We ran HSE06 on r2SCAN geometries on the recoil ejection of GeCl from the surface of 2×1 reconstructed Si0.5Ge0.5(100) surface, each dimer atom bearing one H, with Cl substituted for H at a density of 4.9 per square nanometre (kick along the outward normal to the group GeCl as a whole, which has 2 Ge-Ge and 1 Ge-Si bonds to the surface and whose Ge lies 2.06 Å below the highest atom, 1.22 nm² cell at 0 K) (remark: not checked against measurements) and found that its unrelaxed binding energy of GeCl (cost of removal as a neutral unit, all atoms fixed) is 5.13 eV. When the recoil ejection of SiF from the surface of Cl-capped Si(111) (one Cl per first-layer Si) functionalized with 5.2 F per nm² by displacement of Cl (kick along the outward normal to the group SiF as a whole, which has 3 Si-Si bonds to the surface and whose Si lies 2.06 Å below the highest atom, 1.15 nm² cell at 0 K) is calculated with r2SCAN+rVV10 on r2SCAN geometries (remark: the same calculation in r2SCAN missed its lab check on differences between elements' cohesive energies), the unrelaxed binding energy of SiF (cost of removal as a neutral unit, all atoms fixed) is 6.33 eV.